Simulation summary

1. interstitial O near the interface of amorphous HfO2 on amorphous InGaZn4O7, 3.1 Å into the amorphous InGaZn4O7 from interface 1, bonded to 1 Ga + 1 In + 2 Zn at charge 0, bonded to 1 Ga + 1 In + 2 Zn at charge -2, Fermi level at the VBM of amorphous InGaZn4O7, against O2 molecules: HSE06 (remark: one site in one model; includes a wider rearrangement of the stack; not checked against measurements) ΔE_f, charge state 0 0.48 eV, ΔE_f, charge state -1 2.68 eV, ΔE_f, charge state -2 4.32 eV
2. 3C-silicon carbide, substitutional Er impurity at the C site, growth conditions Δμ_Er = 0 eV and Δμ_C = 0 eV, measured from the elemental solids or gases: r2SCAN with HSE06 band edges (remark: not converged with the cell's size; an unsure finite-size correction; the guest's 4f shell is frozen; not checked against measurements) formation energy (charge +4, Fermi level at VBM) 5.11 eV, formation energy (charge +3, Fermi level at VBM) 5.48 eV
3. *SiF3I → *SiF3 + *I on Mo3Si(110) (Si-terminated): optB88-vdW//rev-vdW-DF2 (remark: the same calculation in rev-vdW-DF2 missed its lab check) E_a from the adsorbed reactant 0.18 eV, TS energy vs. gas-phase reactant -0.37 eV
4. gaseous SiMe2Br, name: bromodimethylsilicon: binary-encounter-Bethe (BEB) theory on Hartree-Fock orbitals with an ωB97M-V threshold (remark: not checked against measurements) total electron impact ionisation cross-section at 8 eV 0.0568 Å², total electron impact ionisation cross-section at 10 eV 0.407 Å², total electron impact ionisation cross-section at 12 eV 0.920 Å², total electron impact ionisation cross-section at 15 eV 2.46 Å², total electron impact ionisation cross-section at 20 eV 5.63 Å², total electron impact ionisation cross-section at 30 eV 9.78 Å²
5. nickel monoaluminide (Pm-3m, No. 221), Co on Ni's site at the antiphase boundary on (110), with a shift of 1/2[1-11], after sliding sideways from the ideal structure: r2SCAN net atomic charge of Co from Bader analysis, site nearest the fault plane -1.89 e, shortest interatomic distance from Co at the site adjacent to the fault plane (closest site) 2.47 Å, cobalt Bader net charge away from the fault (bulk-like site) -1.97 e, distance between Co and its closest neighboring atom, far from the fault 2.48 Å, V_rel (far from the fault) 0.2 Å^3
6. the aqueous cleavage of the Si-N bond of Si(OH)3-N(SiH3)2 (a cluster model of silicon nitride) by H2F3⁻, 3 further explicit waters, etchant at 1 mol/L, associative path: PBE0-D3(BJ)/SMD//B3LYP-D4 (remark: this method missed its lab check; ωB97M-V's Si-N barriers are far below those from measured etch rates) Gibbs free energy barrier at 25 °C (largest rise from the reactants or any preceding minimum) 58.9 kJ mol⁻¹, log10(k_Eyring/s⁻¹) per bond at 25 °C with 1 mol/L etchant 2.5
7. carbon-doped oxide (SiCOH) with two CH3 for every three Si (amorphous Si27C18O45H54 model), reaction Si-CH3 + H2O → Si-OH + CH4 of one molecule with one Si-CH3 bond, at one 1.84 Å bond picked as typical, with the attacked Si bonded to 3 O and 1 C, and the leaving C to 3 H and 1 Si at angles of 109°, 110° and 113° to the bond: PBE0-D3(BJ) on r2SCAN+rVV10 geometries (remark: the same calculation in r2SCAN+rVV10 missed its lab check on reaction energies; the glass is a bond-switching model) energy of reaction (referenced to the free gas and pristine glass, with the byproduct desorbed to the gas phase, negative when favorable) -1.05 eV
8. clean Mo(110), reaction Mo(PhEt)2 → Mo(PhEt)* + PhEt* (Mo(PhEt)2 = bis(ethylbenzene)molybdenum) at a full inhibitor layer of butanethiol (bound by BuSH → C4H9S* + ½ H2; 5.9 per nm²), 1.54 nm² cell: optB88-vdW//r2SCAN+rVV10 (remark: not checked against measurements; a structure isn't fully relaxed; a surface atom is drawn up, over an unknown barrier; the top may be a constrained point on the way into the layer) E_TS relative to the separated reactants 8.62 eV, inhibitor-induced shift in transition-state energy (inhibited minus uninhibited surface, each at its best site) 11.55 eV
9. gaseous HfCp2(OH), name: bis(cyclopentadienyl)(hydroxo)hafnium: binary-encounter-Bethe (BEB) theory on Hartree-Fock orbitals with an ωB97M-V threshold (remark: not checked against measurements; Hartree-Fock's electronic state may differ from DFT's) maximum of the total ionization cross section σ_ion(E) for electron collisions 28.1 Å², electron energy at the ionization cross section maximum 73 eV
10. Si(111) with a monolayer of F (one on each outermost Si atom), etch step (*Si)2SiF2 + H2O(g) → (*Si)SiF2(OH) + *SiH (H2O breaking the Si-Si back bond; once the site has reacted with 1 F2), 1.15 nm² cell: HSE06-D3(BJ)//r2SCAN+rVV10 (remark: r2SCAN+rVV10 missed its lab check on barriers; a higher saddle may lie on the way; an adsorbed atom starts beneath the surface; other bonds change too; the saddle covers only a later part of the step; the saddle covers only part of the step) E_a (reverse) 1.34 eV
11. freestanding ZrO2 membrane with (100) faces and 8 cation layers, derived from the tetragonal P42/nmc polymorph, indexed on a 3.6 × 3.6 × 5.2 Å cell, with 3 × (O replaced by NH) on each face per 37 Å² cell: r2SCAN+rVV10 (remark: not checked against measurements) bulk energy of the parent phase with respect to monoclinic P21/c bulk 60.9 meV per cation
12. tungsten (Im-3m, No. 229), free-standing 0.22 nm thick (110) film, 1 atomic layer, 300 K, current along [1-1-1]: PBEsol on rescaled r2SCAN geometries (remark: not checked against measurements) G_ball/W 9.39 G₀/nm, ballistic conductance normalised to cross-sectional area 3.26 ×10¹⁵ S/m², ballistic conductance per area normalized to the bulk value 3.42, conductivity normalised by its bulk value at the same constant τ 2.79
13. lanthanum indium germanide (La2InGe2) (P4/mbm, No. 127), r2SCAN structure: r2SCAN Sharvin conductance per unit area through the (001) plane 0.416 ×10¹⁵ S/m², Sharvin conductance per unit area through the (100) plane 0.251 ×10¹⁵ S/m², Sharvin conductance per unit area through the (110) plane 0.242 ×10¹⁵ S/m², Sharvin conductance per unit area through the (101) plane 0.393 ×10¹⁵ S/m², Sharvin conductance per unit area through the (111) plane 0.373 ×10¹⁵ S/m²
14. hafnium copper silicide (Hf2CuSi4) (Cmcm, No. 63), r2SCAN structure, axes c < a < b: LAK + Boltzmann transport with a constant relaxation time (remark: the same calculation in r2SCAN missed its lab check on Hall coefficients for a constant mean free path; a component's sign depends on the scattering that is assumed; so anisotropic that a polycrystal's value can lie far from the mean) weak-field ordinary Hall coefficient at 295 K with the magnetic field along the a axis 8.12 ×10⁻¹⁰ m³/C, ordinary R_H at 295 K (H ∥ b, low-field limit, negative if electron-like) -1.12 ×10⁻¹⁰ m³/C, ordinary weak-field Hall coefficient at 295 K with the field along the c axis (negative for electron-like carriers) 8.54 ×10⁻¹⁰ m³/C, orientationally averaged weak-field ordinary Hall coefficient at 295 K 5.18 ×10⁻¹⁰ m³/C
15. the gas-phase dissociation BCl(NH2)2 → BCl(NH2) + NH2: CCSD(T)//ωB97X-D3(BJ) (remark: not checked against measurements) BDE(0 K) 5.47 eV
16. titanium-doped R3m InGaZnO4 with a dopant concentration of 1.4×10²¹ cm⁻³ (11.1% of the zinc sites), crystal with Ga and Zn in separate layers, periodic array of neutral dopants, at the undoped r2SCAN lattice, no spin-orbit coupling: r2SCAN (remark: not checked against measurements; one dopant per cell can't show mixed charge states; dopant states pin the Fermi level, so the carrier count is an estimate) n/N_D 1.18
17. formation of the HfCl2Br⁺/Br⁻ ion pair in electron collisions with free HfCl2Br2 molecules: r2SCAN-D4//ωB97X-D3(BJ) (remark: not checked against measurements) 0 K thermochemical threshold energy 8.95 eV
18. β-Si3N4 (0001) with surface densities of 6.0 nm⁻² for NH2 and 6.0 nm⁻² for NH, surface N atom (bonded to 2 H and Si, and to Zr of the adsorbate; 0.2 Å above the adsorbate-free surface's top heavy atom) beside the adsorbed product of the step N-H* + Zr(NMe2)4 → N-Zr(NMe2)3* + HNMe2, coverage 0.67 per nm²: r2SCAN ΔSCF on r2SCAN+rVV10 geometries (remark: its lab check passed, but had no case like this; the product may have lower forms) E_B(N 1s) (adsorbate-free surface E_vac = 0, calibrated to one experimental line) 402.55 eV, N 1s relative binding energy (substrate line set to zero) 2.13 eV, ΔBE_initial(N 1s) vs. substrate peak 1.42 eV, N 1s XPS shift due to final-state effects, measured from the substrate's own peak 0.71 eV
19. stumpflite (PtSb), r2SCAN structure: r2SCAN+SOC product of bulk resistivity and electron mean free path for current along a, with constant mean free path 11.3 ×10⁻¹⁶ Ω m², ρ₀λ product along c (constant mean free path approximation) 12.6 ×10⁻¹⁶ Ω m², product of bulk resistivity and electron mean free path ρ_0λ (constant λ, conductivity averaged over directions) 11.7 ×10⁻¹⁶ Ω m²
20. the reaction MoO2Cl2* + SiH3* → MoO2Cl* + SiH3Cl* on Si-terminated Mo5Si3(110): RPBE//rev-vdW-DF2 activation barrier with respect to the separately adsorbed reactants 1.17 eV
21. the gas-phase ligand exchange Ir(CH2CHCH2)(CO)3 + Si2H6 → IrH(CO)3 + CH2CHCH2SiH2SiH3: ωB97X-D3(BJ) length of the newly formed Ir–H bond in the first product 1.65 Å, Mayer bond order (MBO) of the newly formed Ir–H bond in the first product 0.78, q_Hirshfeld(Ir) in product 1 -0.10 e, new Si–C bond length in the second product 1.89 Å, Mayer bond index for the Si-C bond formed in the second product 1.04, Hirshfeld charge of the reaction-site Si atom in the second product 0.23 e
22. Rh(c-CCHCHCHCH)* → Rh* + c-CCHCHCHCH* on Rh(211): optB88-vdW//rev-vdW-DF2 (remark: the same calculation in rev-vdW-DF2 missed its lab check) E_a from the adsorbed reactant 0.92 eV
23. reduced-density amorphous InGaZnO4 (ρ = 5.53 g cm⁻³), Zn atom (bonded to 4 O; to 5 O without the defect; 3.63 Å from the defect) at interstitial H (charge -1; as H on metal; nearest metals In at 1.7 Å, Ga at 2.9 Å, In at 2.9 Å, Ga at 3.4 Å and Ga at 3.5 Å): LAK on r2SCAN geometries (remark: such values missed their lab check; a learned potential made the glass; usually not the lowest form at this charge; includes a lasting rearrangement of the glass) ⁶⁷Zn C_Q -17.2 MHz
24. Al0.75Sc0.25N (wurtzite), Gd content 16.7% of cation sites, stress-free, one quasi-random Al28Sc12Gd8N48 cell, uniform polarization reversal through the layered hexagonal structure: r2SCAN (remark: the same calculation in r2SCAN+rVV10 missed its lab check; real films switch at far lower fields) intrinsic coercive field for forward switching, from the steepest slope of the energy path 17.2 MV/cm, homogeneous-switching coercive field from the path's steepest slope, backward 19.0 MV/cm